Calculated properties

- CeRu3B2 (P6/mmm): r2SCAN net magnetization 0.0 Bohr magnetons per atom
- orthorhombic Cd₃MgTe₄ (Amm2): r2SCAN+rVV10 net magnetization 0.0 Bohr magnetons per atom
- K5V3F14 (P4/mnc): r2SCAN+U (remark: the magnetic order is undecided) net magnetization 0.0 Bohr magnetons per atom; vs expt.: saturation moment per atom 0.0977 μB (chiolite type, single crystal, 0 K, bulk magnetization)
- Sn3(PO4)F3 (R3): HSE06 net magnetization 0.0 Bohr magnetons per atom
- monoclinic BiLuSrBaO₆ (Pc): r2SCAN net magnetization 0.0 Bohr magnetons per atom
- orthorhombic AlPSe₂S₂ (P222): r2SCAN+rVV10 net magnetization 0.0 Bohr magnetons per atom
- trigonal CaSr₂O₃ (P3̄m1): r2SCAN net magnetization 0.0 Bohr magnetons per atom
- monoclinic Zn₂CdSe₃ (Cc): r2SCAN net magnetization 0.0 Bohr magnetons per atom